Compound; Method; Remark; Result
glassy Ta–Bi–Pb–O (17.3 at.% Ta, 9.4 at.% Bi, 8 at.% Pb and 65.3 at.% O); r²SCAN+rVV10; a learned potential made the glass; "mass density (ρ) 8.175 g/cm^3; Young's modulus (Y) 60.5 GPa; average cation coordination number 5.59; mean bond length ⟨d⟩ 2.189 Å; formation energy -2.38 eV per atom"
a-ZrCuHfB (atomic ratio Zr:Cu:Hf:B = 34:22:19:25); r2SCAN; a learned potential made the glass; "mass density (ρ) 8.419 g/cm^3; average coordination number 11.5; mean bond length ⟨d⟩ 2.814 Å; formation energy -0.197 eV per atom"
glassy BC:H (66 at.% B, 29 at.% C and 5 at.% H, ρ = 2.496 g/cm³); r²SCAN+rVV10; a learned potential made the glass; "Young's modulus (Y) 380 GPa; average coordination number 4.96; mean bond length ⟨d⟩ 1.705 Å; formation energy 0.293 eV per atom; pressure P 1.4 GPa"
amorphous Sb28Ge20Se47Te5; r²SCAN with HSE06's shift; a learned potential made the glass; refractive index n at λ = 1550 nm 3.570
amorphous La75Nb25 oxide; r²SCAN+rVV10; a learned potential made the glass; "mass density (ρ) 5.936 g/cm^3; Young's modulus (Y) 80.2 GPa; average cation coordination number 6.66; mean bond length ⟨d⟩ 2.374 Å; formation energy -3.53 eV per atom"
glassy Ta–Ti–Pb–O (16.1 at.% Ta, 11.3 at.% Ti, 4.8 at.% Pb and 67.7 at.% O); r2SCAN; a learned potential made the glass; static dielectric constant 23.6
glassy Pb–Ba–Bi–O (24.1 at.% Pb, 16.9 at.% Ba, 7.2 at.% Bi and 51.8 at.% O); r²SCAN with HSE06's shift; a learned potential made the glass; "calculated E_Tauc 2.54 eV; refractive index n at λ = 633 nm 2.235"
glassy Ga–Si–O (26.4 at.% Ga, 11.3 at.% Si and 62.3 at.% O); r2SCAN; a learned potential made the glass; static dielectric constant 8.38
amorphous Bi66Al9Te25 oxide; r²SCAN+rVV10; a learned potential made the glass; "mass density (ρ) 7.381 g/cm^3; Young's modulus (Y) 43.9 GPa; average cation coordination number 4.77; mean bond length ⟨d⟩ 2.184 Å; formation energy -1.43 eV per atom"
glassy SbTe (atomic ratio Sb:Te = 41:59); r²SCAN+rVV10; a learned potential made the glass; "mass density (ρ) 5.854 g/cm^3; Young's modulus (Y) 20.2 GPa; average coordination number 2.60; mean bond length ⟨d⟩ 2.888 Å; formation energy 0.00858 eV per atom"
amorphous Ge31Te50Se19; r²SCAN with HSE06's shift; a learned potential made the glass; refractive index n at λ = 1550 nm 3.776
glassy Zn–W–Ge–O (32.6 at.% Zn, 7.1 at.% W, 2.1 at.% Ge and 58.2 at.% O); r2SCAN; a learned potential made the glass; static dielectric constant 13.3
glassy AsSeS (atomic ratio As:Se:S = 22:49:29); r²SCAN with HSE06's shift; "a learned potential made the glass; this method failed a lab check: Tauc gap, between like materials"; calculated E_Tauc 1.73 eV
glassy GeAsTeS (atomic ratio Ge:As:Te:S = 20:5:30:45); r²SCAN with HSE06's shift; a learned potential made the glass; refractive index n at λ = 1550 nm 2.778
glassy GeSiSe (atomic ratio Ge:Si:Se = 26:29:45); r²SCAN+rVV10; a learned potential made the glass; "mass density (ρ) 3.870 g/cm^3; Young's modulus (Y) 32.4 GPa; average coordination number 3.09; mean bond length ⟨d⟩ 2.388 Å; formation energy -0.146 eV per atom"
a-TiAlCuLa (atomic ratio Ti:Al:Cu:La = 55:26:12:7); r2SCAN; a learned potential made the glass; "mass density (ρ) 4.771 g/cm^3; average coordination number 12.0; mean bond length ⟨d⟩ 2.905 Å; formation energy -0.101 eV per atom"
glassy Si–Al–Ti–O (20.5 at.% Si, 11.6 at.% Al, 3.2 at.% Ti and 64.7 at.% O); r²SCAN with HSE06's shift; a learned potential made the glass; refractive index n at λ = 633 nm 1.573
glassy InAgTeSe (atomic ratio In:Ag:Te:Se = 11:7:30:52); r²SCAN+rVV10; a learned potential made the glass; "mass density (ρ) 5.545 g/cm^3; Young's modulus (Y) 24.1 GPa; average coordination number 2.90; mean bond length ⟨d⟩ 2.666 Å; formation energy -0.0892 eV per atom"
glassy GeAsS (atomic ratio Ge:As:S = 21:39:40); HSE06; a learned potential made the glass; calculated band gap E_g excluding band-tail states 2.19 eV
glassy B–Si–O (25.6 at.% B, 12 at.% Si and 62.4 at.% O); r²SCAN+rVV10; a learned potential made the glass; "mass density (ρ) 1.976 g/cm^3; Young's modulus (Y) 25.0 GPa; average cation coordination number 3.31; mean bond length ⟨d⟩ 1.463 Å; formation energy -2.67 eV per atom"
glassy Zr–Bi–Nb–O (17.5 at.% Zr, 13.6 at.% Bi, 3.8 at.% Nb and 65 at.% O); r²SCAN with HSE06's shift; a learned potential made the glass; "calculated E_Tauc 3.74 eV; refractive index n at λ = 633 nm 2.324"
amorphous Si10S76Se14; r²SCAN+rVV10; a learned potential made the glass; "mass density (ρ) 2.298 g/cm^3; Young's modulus (Y) 9.98 GPa; average coordination number 2.20; mean bond length ⟨d⟩ 2.128 Å; formation energy -0.113 eV per atom"
amorphous Ge32S48Te20; r2SCAN; a learned potential made the glass; static dielectric constant 10.6
a-Se0.37S0.31As0.19Te0.13; r2SCAN; a learned potential made the glass; static dielectric constant 12.1
amorphous Sb41Se50Te9; r²SCAN+rVV10; a learned potential made the glass; "mass density (ρ) 5.334 g/cm^3; Young's modulus (Y) 19.7 GPa; average coordination number 2.57; mean bond length ⟨d⟩ 2.687 Å; formation energy -0.163 eV per atom"
glassy GeTeSe (atomic ratio Ge:Te:Se = 12:38:50); r²SCAN+rVV10; a learned potential made the glass; "mass density (ρ) 4.885 g/cm^3; Young's modulus (Y) 16.1 GPa; average coordination number 2.33; mean bond length ⟨d⟩ 2.542 Å; formation energy -0.00407 eV per atom"
a-NiCoB (atomic ratio Ni:Co:B = 53:30:17); r2SCAN; a learned potential made the glass; "mass density (ρ) 8.475 g/cm^3; average coordination number 11.9; mean bond length ⟨d⟩ 2.393 Å; formation energy 0.0230 eV per atom"
glassy AsTeS (atomic ratio As:Te:S = 5:45:50); r²SCAN with HSE06's shift; "a learned potential made the glass; this method failed a lab check: Tauc gap, between like materials"; calculated E_Tauc 0.705 eV
glassy Si–Y–Al–O–N (33.1 at.% Si, 2.2 at.% Y, 1.9 at.% Al, 44 at.% O and 18.9 at.% N); r²SCAN with HSE06's shift; a learned potential made the glass; "calculated E_Tauc 5.27 eV; refractive index n at λ = 633 nm 1.689"
glassy Si–Al–O–N (22.7 at.% Si, 15.5 at.% Al, 48.2 at.% O and 13.6 at.% N); HSE06; a learned potential made the glass; calculated bandgap with tail states 4.76 eV
glassy GeSbTeSe (atomic ratio Ge:Sb:Te:Se = 13:25:25:37); r²SCAN+rVV10; a learned potential made the glass; "mass density (ρ) 5.164 g/cm^3; Young's modulus (Y) 18.0 GPa; average coordination number 2.62; mean bond length ⟨d⟩ 2.648 Å; formation energy -0.111 eV per atom"
glassy AsSbSe (atomic ratio As:Sb:Se = 7:20:73); r2SCAN; a learned potential made the glass; static dielectric constant 20.5